DFT results

Formula  Space group  Case  Functional  Result
BiAuF6  Fm-3m  -  DFT-r2SCAN  N(E) within ~0.2 eV of E$_F$ 0.454 states/eV per atom
WIr$_2$  C2/m, #12  lattice fixed to that of WCo$_2$  SCAN+rVV10  N(E) within ~0.2 eV of E$_F$ 0.565 states/eV per atom
La$_2$HfRh$_4$Si$_3$  P$\bar{4}$m2, #115  -  BEEF-vdW  N(E) within ~0.2 eV of E$_F$ 0.507 states/eV per atom
Fe2UP2  P4/nmm, No. 129  under biaxial strain of +1% in the (001) plane  PBEsol+SOC  N(E) within ~0.2 eV of E$_F$ 1.259 states/eV per atom; highest spin magnetic moment among all atomic sites 0.099 μ_B; maximum absolute m$_{orb}$ over all atomic sites 0.128 μ_B
BaSr$_2$FeO$_5$  Immm, #71  FM state  WC  N(E) within ~0.2 eV of E$_F$ 0.400 states/eV per atom; near-E$_F$ spin polarization -87.97 %
V$_5$Ir$_4$Pd  P4/mmm, #123  -  DFT (LDA)  N(E) within ~0.2 eV of E$_F$ 1.094 states/eV per atom
Ru$_2$Ni$_3$Ag$_3$  Pmm2, #25  -  HSE12  N(E) within ~0.2 eV of E$_F$ 0.146 states/eV per atom; near-E$_F$ spin polarization 34.55 %; highest spin magnetic moment among all atomic sites 2.103 μ_B
BaWAs3  C2/m  -  DFT (LDA)  N(E) within ~0.2 eV of E$_F$ 0.400 states/eV per atom